{"formula": "Ca2Ga2Ir", "sg": "C2/m, monoclinic", "xc": "r²SCAN", "reflectance (450 nm) [%]": 48, "reflectance (550 nm) [%]": 51, "reflectance (633 nm) [%]": 50, "reflectance (650 nm) [%]": 50}